Simulation summary

1. the reactant complex of the gas-phase oxidative addition Ir(C2H4)Cp + N2H4 → Ir(C2H4)(NH2)2Cp, singlet: ωB97X-D3(BJ) N···N separation for the bond broken by the reaction 1.44 Å, Mayer bond order of the N-N bond cleaved in the reaction 1.06, iridium–nitrogen distance of the shorter bond formed during the reaction 2.12 Å, Mayer bond order of the shorter Ir-N bond formed in the reaction 0.52, r(Ir–N) for the longer of the bonds formed in the reaction 3.01 Å, iridium–nitrogen Mayer bond order for the longer bond formed during the reaction 0.00